Simulation summary

Hf5CN4 [R-3m], +2% biaxial strain in the (0001) plane by DFT-PBEsol => density of states within about 0.2 eV of the Fermi level 0.295 states/eV per atom, mean in-plane stress, positive in tension 9.995 GPa
Sc2V2GeSi [No. 99], uniaxially strained by -2% along [100] by DFT-PBEsol => density of states within about 0.2 eV of the Fermi level 0.993 states/eV per atom, spin polarisation near the Fermi level 1.53 %, largest spin moment on one atom 0.137 μB